{"formula": "MgZr₃Pt₂PdIn₂", "sg": "Amm2, No. 38", "xc": "PBEsol", "density of states within about 0.2 eV of the Fermi level [states/eV per atom]": 0.444, "shear modulus (Hill average) [GPa]": 59.00, "Young's modulus (Hill average) [GPa]": 155.1, "Poisson's ratio (Hill average)": 0.315, "longitudinal speed of sound in a polycrystal [km/s]": 4.662, "transverse speed of sound in a polycrystal [km/s]": 2.424}
{"formula": "Ni₈P", "sg": "I4/mmm, No. 139", "xc": "r2SCAN", "net magnetic moment [μB per atom]": 0.5}
{"formula": "Ca₄N₂BrI", "sg": "R3̄m, No. 166", "case": "tellurium substitutional on bromine (Te(Br)), 1/4 substitution", "xc": "PBEsol", "remark": "doubtful: the moment doesn't fit the electron count, so bands are partly filled on this k-mesh", "net spin moment of the cell [μB]": 0.555, "largest spin moment on one atom [μB]": 0.131}
{"formula": "Sn₅Si₄Ge", "sg": "Cm, No. 8", "xc": "AM05", "remark": "doubtful: it includes the strain energy of another functional's geometry", "energy of mixing from SnGe and SnSi in the Cm structure [meV/atom]": 7.914}
{"formula": "(001) tetragonal NaBH₄ surface", "sg": "P4₂/nmc, No. 137", "case": "11.6 Å slab", "xc": "PBEsol", "ionization potential [eV]": 6.8}
{"formula": "Mg₄HfSnO₈", "sg": "F4̄3m, No. 216", "case": "neutral magnesium vacancy (V(Mg)), cell size N_atoms = 28", "xc": "r2SCAN", "calculated widest gap near the Fermi level [eV]": 2.505, "calculated gap between filled and empty levels [eV]": 0.159}
{"formula": "MgZrTa2O8", "sg": "P2", "case": "P substituting for O (site 2 of 4), 1 in 16", "xc": "LDA", "net spin moment of the cell [μB]": 0.982, "largest spin moment on one atom [μB]": 0.263}
{"formula": "(100) DyIr₂Si₂ surface", "sg": "I4/mmm, No. 139", "case": "8.1 Å slab", "xc": "PBEsol", "spin polarisation near the Fermi level [%]": -73.24, "largest spin moment on one atom [μB]": 4.710}
{"formula": "(100) Sr₂MnO₃F surface", "sg": "P4/nmm, No. 129", "case": "7.6 Å slab", "xc": "PBEsol+DMFT", "remark": "not the ground state", "largest lasting moment of a d shell in the paramagnet [μB]": 3.885, "largest instantaneous moment of a d shell [μB]": 3.975}
{"formula": "WMo3C4", "sg": "Pmn21", "case": "neutral C vacancy (next to 4 Mo and 2 W), 32-atom cell, from the pure elements", "xc": "PET-OMat-S (machine-learned potential)", "formation energy [eV]": 2.4}
{"formula": "ZrCo4Au", "sg": "F-43m", "case": "Pt substituting for Co, 1 in 16", "xc": "r2SCAN+rVV10", "density of states within about 0.4 eV of the Fermi level [states/eV per atom]": 0.854, "spin polarisation near the Fermi level [%]": -49.99, "net spin moment of the cell [μB]": 22.7, "largest spin moment on one atom [μB]": 1.795}
{"formula": "Zr2TiCu", "case": "(110) film, about 11 Å thick", "xc": "HSE06", "density of states within about 0.2 eV of the Fermi level [states/eV per atom]": 0.867}
{"formula": "PtRh₃Al₄", "sg": "Im3̄m, No. 229", "xc": "MACE-MPA-0 (machine-learned potential)", "remark": "doubtful: the cell and its end members may not have kept one structure", "energy of mixing from RhAl and PtAl in the Pm-3m structure [meV/atom]": 3.046}
{"formula": "ZrTiTe₄", "sg": "P2/m, No. 10", "case": "sulfur substitutional on tellurium (S(Te)) (next to 1 Ti and 2 Zr), 1/16 substitution", "xc": "LDA", "density of states within about 0.4 eV of the Fermi level [states/eV per atom]": 0.436}
{"formula": "Mg₃Zn₈Ga", "sg": "Cm, No. 8", "case": "neutral boron in an interstitial position (Bᵢ), 36 atoms per supercell, pure elements as reference", "xc": "LDA", "remark": "doubtful: it includes the strain energy of another functional's geometry", "formation energy [eV]": 1.5}
{"formula": "Sc₃ZrCo₈", "sg": "R3m, No. 160", "xc": "r2SCAN", "remark": "doubtful: the cells may be in different spin or electronic states, so their differences needn't come from the stated change", "density of states within about 0.4 eV of the Fermi level [states/eV per atom]": 1.246}
{"formula": "(101̄0) Nb₂CrFe₃ surface", "sg": "P6₃/mmc, No. 194", "case": "8.3 Å slab", "xc": "PBEsol", "work function [eV]": 4.3}
{"formula": "NbMo₆", "sg": "R3̄, No. 148", "case": "neutral molybdenum on the niobium site (Mo(Nb)), Nb-rich environment, 35 atoms per supercell", "xc": "PBEsol", "formation energy [eV]": 0.3}
{"formula": "RbICl₆", "sg": "R3̄m, No. 166", "xc": "SCAN", "remark": "doubtful", "mean electron effective mass [electron masses]": 0.62}
{"formula": "(101̄0) alpha-GaF₃ surface", "case": "4.3 Å slab", "xc": "HISS", "remark": "doubtful: the cells may differ in a second way, such as a distortion that only some of them made, so their differences needn't come from the stated change", "calculated band gap [eV]": 8.4, "experimental value": "bulk GaF3 (R-3c): band gap = 9.8 eV"}
{"formula": "CuO", "sg": "P4₂/mmc, No. 131", "case": "silver substitutional on copper (Ag(Cu)), 1/16 substitution", "xc": "r2SCAN", "substitution energy [eV]": 1.1}
{"formula": "NbW2MoS8", "sg": "Imm2", "case": "neutral S vacancy (site 2 of 4), 24-atom cell, from the pure elements", "xc": "rVV10", "formation energy [eV]": 2.8}
{"formula": "chalcopyrite AgAlSe₂", "case": "nickel substitutional on silver (Ni(Ag)), 1/8 substitution", "xc": "HSE06", "calculated widest gap near the Fermi level [eV]": 1.994, "calculated gap between filled and empty levels [eV]": 1.994, "net spin moment of the cell [μB]": 1, "largest spin moment on one atom [μB]": 0.932, "experimental value": "undoped AgAlSe2 (chalcopyrite, I-42d): band gap = 2.55 eV"}
{"formula": "(101̄0) CaPd₂NiGa₄ surface", "sg": "R3̄m, No. 166", "case": "4.8 Å slab", "xc": "PBEsol", "surface energy [J/m²]": 1.2}
{"formula": "Ga₂Al₂Sb₃P", "sg": "Pm, No. 6", "xc": "PBEsol+D3(BJ)", "remark": "doubtful: so small a gap may close between the k-points", "calculated band gap [eV]": 0.0}
{"formula": "Fe₃Pt₂Pd", "sg": "P4/mmm, No. 123", "xc": "PBEsol", "volume [Å³ per atom]": 13}
{"formula": "CdHg₂Te₃", "sg": "Pmm2, No. 25", "xc": "r2SCAN-L", "calculated gap between filled and empty levels [eV]": 0.000}
{"formula": "(010) Ti₃Ru surface", "sg": "Cmcm, No. 63", "case": "13.3 Å slab", "xc": "HSE06", "work function [eV]": 4.2}
{"formula": "Y4ScP5", "sg": "I4/m", "case": "neutral Y interstitial, 30-atom cell, from the pure elements", "xc": "PBEsol", "formation energy [eV]": 2.4}
{"formula": "(001) Fe₅Co₆Si surface", "sg": "Immm, No. 71", "case": "17.7 Å slab", "xc": "PBEsol", "net magnetic moment [μB per atom]": 1.9}
{"formula": "Cd₂Zn₅S₇", "sg": "R3m, No. 160", "case": "neutral cadmium vacancy (V(Cd)) (site 1 of 2), 42 atoms per supercell, pure elements as reference", "xc": "HSE06", "remark": "doubtful: it includes the strain energy of another functional's geometry", "formation energy [eV]": 4.6}
{"formula": "HfZr3Al2", "sg": "P-3m1", "xc": "HSE06", "formation energy [eV per atom]": -0.4}